the reaction Ir(MeCp)(cod)* → Ir(cod)* + (MeCp)* on Ir(111) precovered with 1.2 (MeCp) per nm², 1.61 nm² cell, cod: 1,5-cyclooctadiene by RPBE//rev-vdW-DF2 (remark: the path may rise further; any barrier to entering the layer is left out; only an estimate, as no saddle converged) -> apparent activation barrier, referenced to the gas-phase reactant 2.69 eV
dissociation of adsorbed CH2F2 into adsorbed CHF2 and H on Rh(100) by RPBE//rev-vdW-DF2 -> apparent activation barrier, referenced to the gas-phase reactant 0.89 eV
the reaction HCOOH* → HCOO* + H* on Ru(10-15) precovered with 5.9 C2H5 per nm², 1.35 nm² cell by optB88-vdW//rev-vdW-DF2 (remark: the same calculation in rev-vdW-DF2 missed its lab check on clean surfaces' barriers; the layer has a lower arrangement that the search missed; the layer rearranges into a higher form than its reference, and a lower one may exist; the search may have missed a lower arrangement of the layer; any barrier to entering the layer is left out) -> apparent activation barrier, referenced to the gas-phase reactant -0.24 eV
NH3* → NH2* + H* on Mo(321) already carrying 7.2 × 10¹⁴ Br adatoms/cm², periodic surface cell of 1.11 square nanometres by RPBE//rev-vdW-DF2 (remark: any barrier to entering the layer is left out) -> apparent activation barrier, referenced to the gas-phase reactant 0.61 eV
Si3H8* dissociation into SiH3SiHSiH3* and H* on Si-terminated NbSi2(10-12) with 16.3 preadsorbed F atoms per nm², periodic surface cell of 1.53 square nanometres by rev-vdW-DF2 (remark: this method missed its lab check on clean surfaces' barriers; the layer has a lower arrangement that the search missed; the surface itself rearranges; counts from the reactant's rearranged layer; may include a further rebuilding of the surface) -> apparent activation barrier, referenced to the gas-phase reactant 0.58 eV
reaction [CH3][N]1[SiH]2[N]([CH3])[C]12[CH3]* → cyclo[C(CH3)(NCH3)N(CH3)SiH]* on Ni/Si-terminated NiSi(010) (axes b < a < c) by rev-vdW-DF2 (remark: this method missed its lab check; it probably has a faster way to split; further bonds break past the saddle; the top lies below the separated reactants or products) -> apparent activation barrier, referenced to the gas-phase reactant -2.90 eV
reaction Ru(CO)4* → Ru(CO)3* + CO* on Ru/Si-terminated CsCl-type RuSi(110) precovered with 4.1 CO per nm², periodic surface cell of 0.97 square nanometres by optB88-vdW//rev-vdW-DF2 (remark: the same calculation in rev-vdW-DF2 missed its lab check on clean surfaces' barriers; the barrier may be too high, as the path starts above the reactants' lowest state; the saddle has no imaginary mode on a rigid slab) -> apparent activation barrier, referenced to the gas-phase reactant -2.73 eV
reaction CoCp(CO)2* → Co(CO)2* + (Cp)* on Co/Si-terminated CoSi(100) precovered with 5.1 I per nm², periodic surface cell of 1.56 square nanometres by RPBE//rev-vdW-DF2 (remark: DFT didn't follow the whole path) -> apparent activation barrier, referenced to the gas-phase reactant 3.50 eV
reaction Sc(Me-amd)3* → Sc(Me-amd)2* + Me-amd* on Al/Sc-terminated Al3Sc(111) precovered with 2.0 Me-amd per nm², 2.03 nm² cell, Me-amd: N,N'-dimethylacetamidinate by optB88-vdW//rev-vdW-DF2 (remark: the same calculation in rev-vdW-DF2 missed its lab check on clean surfaces' barriers; the layer rearranges into a higher form than its reference, and a lower one may exist; any barrier to entering the layer is left out) -> apparent activation barrier, referenced to the gas-phase reactant -0.18 eV